First-principles data

La2YRh (Cmcm, No. 63) by r2SCAN => magnetic moment 0.12 μ_B/atom
Li9Al4 (C2/m, No. 12) by r2SCAN => ρλ along the worst axis 29.7 ×10⁻¹⁶ Ω m²